Crystal  Space group  Case  Method  Remark  Result
NpO<sub>2</sub>  Fm-3m  (110) face, 9.4 Å film  r2SCAN  -  electron affinity 2.7 eV
Ni3Au2In2  R-3m  -  WC  doubtful: it includes the strain energy of another functional's geometry  energy of formation 0.0 eV per atom
Ga<sub>6</sub>As<sub>5</sub>Sb  Pmm2  neutral native Ga interstitial (Ga<sub>i</sub>), 24-atom cell, from the pure elements  SCAN  doubtful: it includes the strain energy of another functional's geometry  defect formation energy 2.5 eV
NbW<sub>3</sub>S<sub>3</sub>Se<sub>5</sub>  Pm  -  vdW-DF-cx  -  density of states within about 0.4 eV of the Fermi level 0.268 states/eV per atom
SrMg<sub>2</sub>PtGa  -  (100) slab, about 9 Å thick  HISS  -  theoretical band gap 0.0 eV
GdYPd6In  P3m1  -  LDA+U+SOC  -  theoretical band gap 0.0 eV
CoPtNi2Al4  P4mm  (110) surface, 10.2 Å film  LDA  -  net moment 0.0 μB per atom
Y<sub>6</sub>AuSe<sub>5</sub>  C2/m  substitutional P impurity at the Se site (PSe) (site 3 of 3), 6.67% P  HSE06  -  density of states within about 0.4 eV of the Fermi level 0.302 states/eV per atom
ordered ZrTa<sub>0.5</sub>Nb<sub>1.5</sub>N  Imma  -  HSE06  -  energy of formation -0.9 eV per atom
LaNiO<sub>3</sub>  R-3c  (11-20) face, 8.1 Å film  PBEsol  -  net moment 0.0 μB per atom
HfPdIn  P-62m  (10-10) face, 6.6 Å film  r2SCAN  -  density of states within about 0.2 eV of the Fermi level 0.849 states/eV per atom
Y<sub>6</sub>PdBi<sub>2</sub>  P31m  -  HISS  -  density of states within about 0.4 eV of the Fermi level 0.889 states/eV per atom
ordered Cd<sub>0.5</sub>Hg<sub>0.5</sub>S<sub>0.5</sub>Se<sub>0.5</sub>  Pmn2<sub>1</sub>  (100) face, 4.2 Å film  LDA  -  electron affinity 4.3 eV
Ir<sub>2</sub>Si  Pnma  (100) face, 10.5 Å film  r2SCAN  -  surface energy 2.5 J/m²
CaPdZn2Ge  C2  -  PBEsol  -  density of states within about 0.4 eV of the Fermi level 0.476 states/eV per atom
TaCu<sub>2</sub>Al  P4/mmm  (110) face, 6.1 Å film  TM  -  work function 4.4 eV